Computed values

At the LAK on r2SCAN geometries level, an O atom (bonded to 1 In, 2 Ga and 1 Zn; 3.14 Å from the defect) at interstitial H (charge -1; as a hydroxyl; nearest metals Ga at 2.4 Å, Ga at 2.4 Å, In at 2.6 Å, In at 2.7 Å and In at 2.9 Å) in InGaZnO4 (amorphous, quench rate = 3 K/ps) (remark: such values missed their lab check; a learned potential made the glass; metals trap two of the electrons, and in HSE06 such forms are almost never as stable as charge +1) shows a ¹⁷O quadrupolar coupling constant C_Q of 3.08 MHz.